Calculated properties

Ge2LaMgPd2 in P-3m1 was studied in r2SCAN, where its plasma frequency equals 5.05 eV, its rms Fermi velocity equals 6.21 ×10⁵ m/s, its resistivity times mean free path equals 12.3 ×10⁻¹⁶ Ω m², its lowest plasma frequency equals 4.13 eV, its highest plasma frequency equals 5.45 eV and its resistivity times mean free path along best axis equals 10.7 ×10⁻¹⁶ Ω m².
CaV2O4 in C2221 was studied in r2SCAN+U, where its field gradient Vzz (Ca) equals 2.34 ×10²¹ V/m², its field gradient's asymmetry (Ca) equals 0.09, its quadrupole coupling size (Ca) equals 2.31 MHz, its highest NQR line (Ca) equals 0.495 MHz, its field gradient Vzz (V) equals 5.81 ×10²¹ V/m² and its field gradient's asymmetry (V) equals 0.74.
CoGa5Nb in P4/mmm was studied in r2SCAN, where its mean Bader basin volume (Nb) equals 15.5 Å³, its mean Bader basin volume (Co) equals 13.1 Å³ and its mean Bader basin volume (Ga) equals 15.5 Å³.
Within r2SCAN, Ir2SrTa2 in I4/mmm is found to have a colour CIELAB (L*) of 70, a colour CIELAB (a*) of 3, a colour CIELAB (b*) of -2 and a colour CIELAB (C*) of 4.
Within r2SCAN, Fe6Pd12Zn in R-3 is found to have a mean Bader charge (Fe) of 0.67 e, a mean Bader charge (Pd) of -0.38 e and a mean Bader charge (Zn) of 0.53 e.
AuPd4Zn5 in P4/mmm was studied in r2SCAN, where its plasma frequency equals 6.81 eV, its rms Fermi velocity equals 10.4 ×10⁵ m/s, its resistivity times mean free path equals 11.7 ×10⁻¹⁶ Ω m², its lowest plasma frequency equals 6.18 eV, its highest plasma frequency equals 7.92 eV and its resistivity times mean free path along best axis equals 9.66 ×10⁻¹⁶ Ω m².
Within r2SCAN+rVV10 shifted to the HSE06 gap, Na2Sc2Te6Th in C2/m is found to have a refractive index at 589 nm (perpendicular to the ab plane) of 2.89, a refractive index at 589 nm (along b) of 3.57 and a refractive index at 589 nm (along a) of 3.63.
Ca3NiP4 in Immm was studied in r2SCAN, where its colour CIELAB (L*) equals 63, its colour CIELAB (a*) equals 4, its colour CIELAB (b*) equals 2 and its colour CIELAB (C*) equals 4.
Ba3SrCa2Te6 in C2/m was studied in r2SCAN+rVV10, where its field gradient Vzz (Sr) equals 0.90 ×10²¹ V/m², its field gradient's asymmetry (Sr) equals 0.31, its quadrupole coupling size (Sr) equals 6.66 MHz, its highest NQR line (Sr) equals 1.10 MHz, its field gradient Vzz (Ca) equals 0.30 ×10²¹ V/m² and its field gradient's asymmetry (Ca) equals 0.05.
BiMg30MnO32 in P4/mmm was studied in r2SCAN+U, where its mean Bader charge (Bi) equals 1.24 e, its mean Bader charge (Mg) equals 1.74 e, its mean Bader charge (Mn) equals 1.46 e and its mean Bader charge (O) equals -1.72 e.
Within r2SCAN, CaScPd6 in P4/mmm is found to have a permittivity at 633 nm (ε1) of 7.5 and a permittivity at 633 nm (ε2) of 19.
Within r2SCAN+rVV10, C6H14N2O2Si in P-1 is found to have a theoretical band gap of 4.8 eV.
Within r2SCAN, NiRuY2 in Amm2 is found to have an interband ε2 (3 eV) of 15 and an interband ε2 (5 eV) of 6.7.
Within r2SCAN, AlLaRh in P-62m is found to have a states at the Fermi level per eV per atom of its element (La 5d) of 0.92, a states at the Fermi level per eV per atom of its element (La 4f) of 0.12, a states at the Fermi level per eV per atom of its element (Rh 4d) of 0.51 and a states at the Fermi level per eV per atom of its element (Al 3p) of 0.69.
Within r2SCAN, AgCu2O4 in I4_1/a is found to have a field gradient Vzz (O) of -12.8 ×10²¹ V/m², a field gradient's asymmetry (O) of 0.10, a quadrupole coupling size (O) of 7.91 MHz and a highest NQR line (O) of 2.37 MHz.
Within r2SCAN+rVV10, MgMoTeO6 in P21212 is found to have a field gradient Vzz (Mg) of -0.91 ×10²¹ V/m², a field gradient's asymmetry (Mg) of 0.81, a quadrupole coupling size (Mg) of 4.38 MHz, a highest NQR line (Mg) of 1.20 MHz, a field gradient Vzz (Mo) of -9.50 ×10²¹ V/m² and a field gradient's asymmetry (Mo) of 0.60.
Within r2SCAN+U, Mg2ZnNpO6 in R3 is found to have a magnetic moment of 0.1 μB/atom.
Pt5Sb2Sr in Immm was studied in r2SCAN, where its interband ε2 (0.5 eV) equals 70, its interband ε2 (0.75 eV) equals 46, its interband ε2 (1 eV) equals 33, its interband ε2 (1.25 eV) equals 28, its interband ε2 (1.5 eV) equals 22 and its interband ε2 (2 eV) equals 16.
SrAg6Sn6 in Immm was studied in r2SCAN, where its colour CIELAB (L*) equals 86, its colour CIELAB (a*) equals 0.00, its colour CIELAB (b*) equals 1 and its colour CIELAB (C*) equals 1.
Within r2SCAN+rVV10, CsK3Br4 in Cmmm is found to have an energy above hull of 27 meV/atom, a cohesive energy of 3.16 eV/atom and a density of 3.11 g/cm³.
Within r2SCAN, BLaPd4 in P6/mmm is found to have a wavelength (dip in reflectance) of 740 nm and a reflectance (dip in reflectance) of 54 %.
Within r2SCAN+rVV10, CaNi in R-3m is found to have a mean Bader basin volume (Ca) of 25.0 Å³ and a mean Bader basin volume (Ni) of 23.7 Å³.
O8Pt3Zn in R-3m was studied in r2SCAN+rVV10, where its magnetic moment equals 0.2 μB/atom.
Within r2SCAN, MgPd4Zn8 in I4/mmm is found to have a formation energy of -0.4 eV/atom.